Crystal, Symmetry, System, Functional, Remark, Energy relative to the Imm2 order [meV/atom]
SnSi2Ge3, No. 8, Cm configuration, PBEsol, -, 15.73
In2GaN3, No. 9, -, GFN1-xTB (tight binding), -, -2.321
Cd3SSe2, No. 9, -, SevenNet-0 (machine-learned potential), -, -0.224
In2Ga2AlN5, No. 21, -, PBE+D3, doubtful: it includes the strain energy of another functional's geometry, -0.480
In2GaP3, No. 8, Cm configuration, PBE0, doubtful: it includes the strain energy of another functional's geometry, 7.946
Ga2AlN3, No. 9, -, PBEsol+D3(BJ), doubtful: it includes the strain energy of another functional's geometry, -0.456
Cu3BrI2, No. 9, -, r2SCAN, doubtful: it includes the strain energy of another functional's geometry, -0.196
TiWAl2Co2, P-4m2, -, EAM (force field), -, -29.07
In2Ga2AlP5, No. 22, -, PBEsol, doubtful: it relaxed to a cell whose proportions differ from the given one's by over 8%, -2.520